Computed values

(110) ordered Si1.5Ge0.5C surface (C222_1), 13.7 Å film
functional: PBE
E_vac − E_CBM: 4.09 eV

zinc cobalt bromide (ZnCoBr4), two-dimensional structure
functional: PBEsol
work function: 5.83 eV

lanthanum nickel germanide (LaNi2Ge2) (I4/mmm)
functional: r2SCAN
density of electronic states g(E) within roughly 0.2 eV on either side of the Fermi level: 0.777 states/eV per atom

tantalum tungsten silicide (TaWSi4), (010)-oriented slab, about 8 Å thick ({001} on the underlying tetragonal axes), with Al for the outermost Si
functional: PBEsol
avg. NN distance r_NN: 2.622 angstrom
out-of-plane distance between the outermost atoms: 6.686 angstrom
substituent–host nearest-neighbor distance in the film: 2.662 angstrom

RuB2 (Pmmn), (100) surface, 5.7 Å film
functional: r2SCAN
density of electronic states g(E) within roughly 0.2 eV on either side of the Fermi level: 0.333 states/eV per atom

(001) η-AuSn4 surface (Ccce), 10.0 Å film
functional: rev-vdW-DF2
remark: doubtful: it includes the strain energy of another functional's geometry
surface energy σ: 0.56 J m-2

AuInSn2 intermetallic (P4mm), silver at the gold position, 12.5% Ag
functional: PBEsol
cell length a: 3.303 angstrom
lattice parameter c: 8.544 angstrom
⟨d_NN⟩ (dopant site, 8-fold coordination): 3.025 angstrom
relative change in volume per atom: 0.061 %

TiNb2TaC4 (P2/m), neutral Nb vacancy (site 1 of 2), 32-atom cell, from the pure elements
functional: r2SCAN+rVV10
ΔE_f: 5.38 eV

Fe3Cu (Pm-3m)
functional: EAM (force field)
bulk modulus: 111 GPa

(110) Ge surface (Ia-3), 9.8 Å film, hydrogen-capped
functional: rSCAN
remark: doubtful: the gap is so narrow that the bands may be crossed or inverted
calculated lowest direct bandgap: 0.060 eV

barium strontium molybdenum oxide (Ba3SrMo4O16) (P1)
functional: PBEsol
cell length a: 5.523 angstrom
unit-cell edge length b: 7.356 angstrom
lattice parameter c: 10.73 angstrom

silver copper chloride (AgCuCl2) (P3m1)
functional: PBEsol
remark: doubtful: the gap is so narrow that the bands may be inverted
hole conductivity effective mass (directional harmonic mean): 0.645 m0

zinc-blende BSb
functional: r2SCAN+rVV10
calculated E_g: 0.84 eV

(10-10) ordered W0.5Mo0.5N surface (P-3m1), 4.9 Å film
functional: PBEsol
avg. NN distance r_NN: 2.079 angstrom
height difference between the highest and lowest nuclei in the film: 3.662 angstrom
closest atom–atom distance: 2.075 angstrom

C15 HfFe2 (Fd-3m)
functional: PBE
density of electronic states g(E) within roughly 0.4 eV on either side of the Fermi level: 0.807 states/eV per atom
spin polarization near the Fermi level: -9.17 %
largest on-site spin moment: 1.877 μB

In2GaN3 (P3m1), (11-20) surface, 3.4 Å film
functional: PBEsol
ionization potential: 5.55 eV

TaSi4C5 (R3m), boron at the carbon position (site 5 of 5), 20% B
functional: PBEsol
cell length a: 3.159 angstrom
lattice parameter c: 40.00 angstrom
⟨d_NN⟩ (dopant site, 4-fold coordination): 1.989 angstrom
relative change in volume per atom: 4.101 %

SiP, sheet
functional: HSE06@PBE
E_vac − E_CBM: 3.54 eV

WSeTe (P-3m1), sheet, 3 layers
functional: HSE06@PBE
calculated E_g: 1.19 eV

manganese iron cobalt boride (Mn3FeCo4B4) (Amm2)
functional: PBEsol
magnetic moment: 0.76 Bohr magnetons per atom

RuNiAl2 (P4/mmm), (110) surface, 4.2 Å film
functional: PBE
remark: doubtful: it includes the strain energy of another functional's geometry
surface energy σ: 2.02 J m-2

proustite (Ag3AsS3), phosphorus at the arsenic position, 1 in 4
functional: PBEsol
cell length a: 10.59 angstrom
lattice parameter c: 8.800 angstrom
⟨d_NN⟩ (dopant site, 3-fold coordination): 2.157 angstrom
relative change in volume per atom: -0.485 %

WTa2 intermetallic (Fmmm)
functional: PBE
density of electronic states g(E) within roughly 0.2 eV on either side of the Fermi level: 0.907 states/eV per atom

MoSeS (P-3m1), iron at the molybdenum position (next to 6 S), 1 in 12
functional: PBE+D3(BJ)
cell length a: 3.212 angstrom
lattice parameter c: 24.67 angstrom
⟨d_NN⟩ (dopant site, 6-fold coordination): 2.309 angstrom
relative change in volume per atom: -0.503 %

low cristobalite (SiO2), (100) surface, 10.2 Å film
functional: LDA
remark: doubtful: it includes the strain energy of another functional's geometry
surface energy σ: 2.09 J m-2
observed: SiO2 (amorphous): mean surface energy = 0.27 J/m² (surface enthalpy)

Ru3RhAl4 intermetallic (Im-3m), neutral missing aluminum atom, 32-atom cell, from the pure elements
functional: rSCAN
remark: doubtful
ΔE_f: 4.53 eV

2H-AlP, neutral missing aluminum atom, 36-atom cell
functional: PBEsol
average outward movement of the atoms coordinating the defect site: -0.087 angstrom
maximum change in position of a host atom: 0.089 angstrom

tungsten iridium oxide (WIrO4) (Cmmm), (010) surface, 13.3 Å film
functional: LDA
surface energy σ: 1.26 J m-2

AgAl5 intermetallic (C2/m), gallium at the aluminum position (next to 2 Ag and 10 Al), 1 in 30
functional: r2SCAN
density of electronic states g(E) within roughly 0.4 eV on either side of the Fermi level: 0.331 states/eV per atom

Heusler FeCo2Ge (Fm-3m), (110) surface, 6.0 Å film
functional: PBEsol
avg. NN distance r_NN: 2.402 angstrom
height difference between the highest and lowest nuclei in the film: 4.254 angstrom
closest atom–atom distance: 2.355 angstrom

Hf3ZrS8 (P-3m1), neutral S vacancy (site 3 of 4), 36-atom cell, from the pure elements
functional: PBE
remark: doubtful: it includes the strain energy of another functional's geometry
ΔE_f: 3.77 eV

α-WO3 (P4/nmm), neutral missing tungsten atom, 32-atom cell
functional: PBE
average outward movement of the atoms coordinating the defect site: 0.062 angstrom
maximum change in position of a host atom: 0.313 angstrom